At the r²SCAN level, GaPO4 (C2221, No. 20) shows a D_calc of 3.27 g/cc, a formation energy ΔEcp relative to the most competing phases of 8 meV atom⁻¹ and a cohesion energy of 5.24 eV/atom. In experiments on it, the density is 3.26 g/cm³ (orthorhombic (pseudotetragonal), metastable modification, X-ray density).